SnSi4C5 (R3m) by GFN1-xTB (tight binding) => mean atomic volume 11.6 Å³/atom
BiSbSe3 (Cc, monoclinic), (100) in-plane biaxial strain of +1% by DFT (PBE) => mean atomic volume 30.8 Å³/atom